{"formula": "VRuRhZn", "sg": "F-43m", "xc": "GGA-PBEsol", "lowest zone-centre optic mode frequency (negative when imaginary) [cm^-1]": 183.4}
{"formula": "Au3BaBi3", "sg": "P63/m, No. 176", "case": "(0001) face, 7.2 Å thick", "xc": "HSEsol+SOC", "remark": "doubtful: this k-mesh is coarse for a metal", "EA [eV]": 3.7}
{"formula": "BiS2", "sg": "C2/m, No. 12", "case": "substitutional Pb on the Bi site (PbBi) (site 1 of 2), 1 out of 12", "xc": "HSE06+D3(BJ)", "remark": "doubtful: it includes the strain energy of another functional's geometry", "substitution energy E_sub [eV]": 0.7}
{"formula": "Ba2Cu2Mg", "sg": "P4/mbm, No. 127", "case": "substitutional Mn on the Cu site (MnCu), Mn doping level: 12.5%", "xc": "GGA-PBEsol", "DOS within ~0.4 eV of EF [states/eV per atom]": 0.756, "electron spin polarization in an energy window around EF [%]": -14.63, "total spin magnetic moment of the cell [Bohr magnetons]": 3.398, "highest spin magnetic moment among all atomic sites [Bohr magnetons]": 3.698}